Calculations on N grain boundary diffusion along the Σ9 (221)[1-10] symmetric tilt boundary in fcc Cu with r²SCAN (remark: this method missed its lab check) yield an energy of the substitutional N above the most stable state of N there of 0.45 eV and an energy of the interstitial N above the most stable state of N there of 0.00 eV.

With r²SCAN, we obtain for N diffusion along the [1-100] symmetric tilt boundary with a (11-23) boundary plane in hcp Ru (remark: this method missed its lab check) an energy of the substitutional N above the most stable state of N there of 0.83 eV and an energy of the interstitial N above the most stable state of N there of 0.00 eV.

Calculations on lattice diffusion of N in W with r²SCAN (remark: this method missed its lab check) yield an energy of the substitutional N above the most stable state of N there of 0.93 eV and an energy of the interstitial N above the most stable state of N there of 0.00 eV.